Ca<sub>2</sub>PbS<sub>3</sub> (Cmcm) / r²SCAN+rVV10 / formation enthalpy -1.86 eV atom⁻¹
NaW<sub>2</sub>N<sub>3</sub> (P6<sub>3</sub>/mmc) / DFT-r2SCAN / formation enthalpy -0.67 eV atom⁻¹